Calculated properties

Calculations on a regular near-interface C-C bond in SiO₂/polar-face 4H-SiC (model 4) (depth 1.1 Å in the 4H-SiC, SiO₂ on Si-face (0001), interface 1) with HISS (remark: one site in one model; shallow levels aren't counted; the defect moves or rebonds away from this site) yield a stable charge state q at EF = EV (4H-SiC) of 2 e and a stable defect charge in the n-type limit (EF = E_CBM) of 4H-SiC of 0.00 e.